{"formula": "PbF2(111) grown on SrF2(111)", "xc": "r2SCAN+rVV10 with HSE06 band edges", "VBM of PbF2 relative to SrF2 [eV]": 2.35, "CBM of PbF2 relative to SrF2 [eV]": -1.29}
{"formula": "cubic HfO2(110) grown on trigonal SiO2(10-10)", "xc": "r2SCAN+rVV10 with HSE06 band edges", "VBM of HfO2 relative to SiO2 [eV]": 0.344, "CBM of HfO2 relative to SiO2 [eV]": -2.09}
{"formula": "Sr3Ti2O7(001) grown on Ge(110), lattice match 2", "xc": "r2SCAN+rVV10 with HSE06 band edges", "VBM of Sr3Ti2O7 relative to Ge [eV]": -3.39, "CBM of Sr3Ti2O7 relative to Ge [eV]": -0.612}
{"formula": "BaHBr(001) grown on Te(10-10)", "xc": "r2SCAN+rVV10 with HSE06 band edges", "VBM of BaHBr relative to Te [eV]": -1.32, "CBM of BaHBr relative to Te [eV]": 2.35}
{"formula": "BiNbO4(010) grown on BiGaO3(010), lattice match 2", "xc": "r2SCAN+rVV10 with HSE06 band edges", "VBM of BiNbO4 relative to BiGaO3 [eV]": -0.391, "CBM of BiNbO4 relative to BiGaO3 [eV]": 0.809}
{"formula": "SrIn2P2(0001) grown on HfSe3(001)", "xc": "r2SCAN+rVV10 with HSE06 band edges", "VBM of SrIn2P2 relative to HfSe3 [eV]": -0.292, "CBM of SrIn2P2 relative to HfSe3 [eV]": -0.116}
{"formula": "CdP2(100) grown on Si(110), lattice match 2", "xc": "r2SCAN+rVV10 with HSE06 band edges", "VBM of CdP2 relative to Si [eV]": -0.524, "CBM of CdP2 relative to Si [eV]": 0.478}
{"formula": "Nb2O5(100) grown on SrCO3(100)", "xc": "r2SCAN+rVV10 with HSE06 band edges", "VBM of Nb2O5 relative to SrCO3 [eV]": -0.494, "CBM of Nb2O5 relative to SrCO3 [eV]": -2.79}
{"formula": "cubic La2O3(110) grown on rhombohedral BaTiO3(11-20)", "xc": "r2SCAN+rVV10 with HSE06 band edges", "VBM of La2O3 relative to BaTiO3 [eV]": 0.338, "CBM of La2O3 relative to BaTiO3 [eV]": 1.58}
{"formula": "Si(110) grown on Gd2O3(110)", "lab value": "the interface of Si with Gd2O3: valence band offset = 2.2 eV (in size, film, XPS), conduction band offset = 3.1 eV (in size, film, XPS)", "xc": "r2SCAN+rVV10 with HSE06 band edges", "remark": "4f levels left out", "VBM of Si relative to Gd2O3 [eV]": 3.71, "CBM of Si relative to Gd2O3 [eV]": -0.563}
{"formula": "Fm-3m HfO2(111) on Fm-3m MgO(100)", "xc": "r2SCAN+rVV10 with HSE06 band edges", "VBM of HfO2 relative to MgO [eV]": -0.775, "CBM of HfO2 relative to MgO [eV]": -2.04}
{"formula": "As2Te3(001) grown on Bi2Se3O10(100)", "xc": "r2SCAN+rVV10 with HSE06 band edges", "VBM of As2Te3 relative to Bi2Se3O10 [eV]": 4.10, "CBM of As2Te3 relative to Bi2Se3O10 [eV]": 0.0733}